Simulation summary

r²SCAN predicts that a (001)-oriented AlSi2P surface [I-42d, no. 122] has a surface energy σ of 1.06 J/m2. r²SCAN gives BaI2·2H2O [C2/c, no. 15] an atomic volume of 18.9 Å³/atom. diffusion Monte Carlo on cohesion (with LDA's fixed nodes) gives Sb4Se3SI4 [Pm, no. 6] a DMC atomization energy per atom of 2.55 eV/atom. r2SCAN+rVV10 predicts that MgHgTe2 [I-42d, no. 122] has a bulk modulus K of 41 GPa. r2SCAN fit to orders gives InV2O6 [P-1, no. 2] (transition: Curie) a Curie-Weiss temperature from energy mapping of 63 K. r²SCAN gives a (100)-oriented Y2IrO6 surface [P21/c, no. 14] a surface energy σ of 0.86 J/m2. r²SCAN predicts that a (110)-oriented Mn5Fe3 surface [Cmmm, no. 65] has a surface energy σ of 1.92 J/m2. r²SCAN gives rock-salt NaCl [Fm-3m, no. 225] an elastic shear modulus of 17 GPa and a Young's modulus (Y) of 42 GPa. As measured, it has a shear modulus of 14.5 GPa (rock salt, 300 K, Hill average of measured single-crystal elastic constants, Brillouin scattering) and a Young's modulus of 40 GPa (polycrystal, hot forged). r2SCAN+U+rVV10 gives tavorite-type LVPF an elastic shear modulus of 54 GPa and a Young's modulus (Y) of 136 GPa. PBEsol+DMFT at 600 K with a fixed double counting gives Sm2Mn2Fe15 [R-3m, no. 166] (remark: 4f levels left out; 4f moments left out) a minimum of the magnetic-ion character at the VBM and at the CBM (DMFT, 0 if gapless or if the gap is set by a wide band) of 0.00 % and a DMFT lasting moment m averaged over the Mn sites of 3.28 μB. r²SCAN gives Nb2V3Si [P63/mmc, no. 194] a calculated E_g of 0.00 eV. HSE gives ErNbN2 [P63/mmc, no. 194] (remark: 4f levels left out) a calculated E_g of 0.48 eV.